DFT results

formula	space group	theory	result	observed
cubic Zr6Co16Zn7	Fm-3m	DFT-r2SCAN	largest site-resolved magnetic moment 1.43 Bohr magnetons; saturation magnetic polarisation Js 0.00 T; unsigned degree of spin polarisation at EF 0.00 %; energy advantage of parallel spin alignment over the best alternative arrangement -13 meV per magnetic atom	-
LaIrAs	I41md	DFT-r2SCAN	r2SCAN electron-phonon resistivity at 300 K in the lowest-resistivity direction 107.11 μΩ·cm	-
zincblende zinc telluride (211)	-	r²SCAN+rVV10	surface energy σ 0.61 J/m2	ZnTe (F-43m): surface energy = 0.56 J/m² ((110) face, fracture energy, fracture experiments)
orthorhombic Mn5Ga (131)	Cmmm	DFT-r2SCAN	surface energy σ 1.43 J/m2	-
tetragonal ScSn2	I41/amd	DFT-r2SCAN	volume 23.5 Å3/atom	-
Y3RuO7	C2221	DFT-HSE06	theoretical energy band gap 2.33 eV	-
tetragonal Pd2Au2Al	I4/mmm	DFT-r2SCAN	G 40 GPa; elastic modulus 112 GPa	-
hexagonal DyMgPd	P-62m	r²SCAN, from the optical spectrum	intraband plasma frequency 3.48 eV	-
cubic GaAl3P4	P-43m	full matrix elements in PBEsol, on HSE06's bands	full-matrix-element hole mobility 120 cm² V⁻¹ s⁻¹	-
ThCr2Si2-type BaPd2As2	I4/mmm	DFT-r2SCAN	maximum phonon frequency ω_max at the Gamma point (no NAC) 169 cm-1; lowest optical phonon frequency -30 cm-1	-
ZnInPS	R3m	strained cells' stresses (r²SCAN+rVV10)	AMSET input longitudinal modulus 114 GPa	-
orthorhombic LiMg3Zn	Cmcm	phonons alone in r²SCAN, at 300 K	r2SCAN electron mean free path at 300 K, including any spin-orbit correction 23.3 nm; phonon-limited electrical resistivity at 300 K (r2SCAN, including any spin-orbit correction) 6.83 μΩ·cm	-